{"formula": "In2GaAlP4", "sg": "Cm", "xc": "DFT-LDA", "theoretical widest DOS gap near the Fermi level E_F [eV]": 1.147, "theoretical energy of the lowest unoccupied state relative to the highest occupied state [eV]": 1.147, "experimental value": "Al0.25Ga0.25In0.5P (alloy, F-43m): band gap = 2.25 eV (disordered alloy, at direct-indirect crossover composition)"}
{"formula": "InGa3Se3S", "sg": "P3m1", "case": "neutral Se-on-S antisite, 32-atom cell", "xc": "rev-vdW-DF2", "remark": "doubtful", "theoretical widest DOS gap near the Fermi level E_F [eV]": 0.615}